formula, system, functional, remark, projectile distance to the closest silicon atom [Å], "depth of the projectile relative to the highest host atom (positive below, negative above) [Å]", kinetic energy of the projectile [eV]
rearranged form of bare β-Si3N4(0001), "one impact of a neutral 25 eV H atom, incident along the normal, aimed at a point 0.1 Å from the highest Si atom, on a line that passes 0.10 Å from Si 0.6 Å below the top and 1.66 Å from N at the top, slab at 0 K, at the moment of the greatest force on the projectile", r2SCAN molecular dynamics, "the pseudopotentials make the closest collision's repulsion too low; one trajectory, not a mean", 0.69, -0.05, 0.62